HfZrO4 (P-4m2), neutral Zr vacancy, 24-atom cell | TPSS | net μ_spin per cell 4 μB | largest atomic spin magnetic moment 0.626 μB
K2Te (potassium telluride) (Immm), point defect Bi_Te, +1% biaxial strain in the (110) plane, 1/8 doping | vdW-DF-cx | net μ_spin per cell 1.001 μB | largest atomic spin magnetic moment 0.459 μB
GaF3 (gallium fluoride) (R-3c), point defect V_Ga^0, 32-atom simulation cell | GGA-PBE | net μ_spin per cell 3 μB | largest atomic spin magnetic moment 0.369 μB
Ba2CuO2Cl (R-3m), neutral Cu vacancy, 24-atom cell | PBE+D3 | net μ_spin per cell 1.001 μB | largest atomic spin magnetic moment 0.150 μB
CaZrTa2O8 (C2), point defect Mo_Ta (site 2 of 2), 1 out of 4 | WC | net μ_spin per cell 1 μB | largest atomic spin magnetic moment 0.726 μB
KAgO2 (Cmcm), point defect Sr_K, 12.5% Sr-doped | r²SCAN (remark: doubtful: the moment doesn't fit the electron count, so bands are partly filled on this k-mesh) | net μ_spin per cell 0.775 μB | largest atomic spin magnetic moment 0.166 μB
ordered Ga0.75Al0.25N (Amm2), point defect V_Al^0, 32-atom simulation cell | GGA-PBEsol (remark: doubtful: the moment doesn't fit the electron count, so bands are partly filled on this k-mesh) | net μ_spin per cell 2.5 μB | largest atomic spin magnetic moment 0.440 μB
ordered In0.75Ga0.25Se0.75S0.25 (P3m1), point defect Sb_S, at a (0001) biaxial strain of -3% (ordered structure's axes), site fraction 1/4 | optB86b-vdW (remark: doubtful) | net μ_spin per cell 0.334 μB | largest atomic spin magnetic moment 0.028 μB